Calculated properties

| crystal | space group | method | median energy of the optical transitions [eV] |
|---|---|---|---|
| BaAgAlF6 | P312 | DFT (r2SCAN) | 14.50 |